DFT results

When DyCuZnAl<sub>2</sub> (space group No. 107) is calculated with DFT-PBEsol (remark: 4f moments left out), the net magnetic moment μ is 0.00 μB/atom.
When BaAg<sub>2</sub>P<sub>4</sub> (space group No. 70) is calculated with r2SCAN+rVV10, the net magnetic moment μ is 0.00 μB/atom.
We ran DFT-r2SCAN on La2Au3In5 (space group Cmc21) and found that its net magnetic moment μ is 0.00 μB/atom.
We ran DFT-r2SCAN on Er<sub>2</sub>HfSeS<sub>4</sub> (space group No. 62) (remark: 4f moments left out) and found that its net magnetic moment μ is 0.00 μB/atom.
We ran r2SCAN+rVV10 on Ga<sub>2</sub>SnTe (space group No. 122) and found that its net magnetic moment μ is 0.00 μB/atom.
We ran DFT-r2SCAN on BST50 (BaSrTi<sub>2</sub>O<sub>6</sub>) (space group No. 123) and found that its net magnetic moment μ is 0.00 μB/atom.
We ran DFT-r2SCAN on In<sub>2</sub>B<sub>3</sub>Se<sub>3</sub> (space group No. 2) and found that its net magnetic moment μ is 0.00 μB/atom.
When vanadyl sulfate (VO(SO<sub>4</sub>)) (space group No. 14) is calculated with DFT-r2SCAN, the net magnetic moment μ is 0.14 μB/atom.